Calculated properties

## the reaction N2H4* → 2 NH2* on Rh(111) precovered with 1.3 (Cp) per nm², 1.57 nm² cell
r²SCAN+rVV10//rev-vdW-DF2 results
remark: the same calculation in rev-vdW-DF2 missed its lab check on clean surfaces' barriers; the slab's lower magnetic state isn't used; the clean surface's cell may differ in width
TS energy shift, covered minus clean surface, gas-referenced: 0.22 eV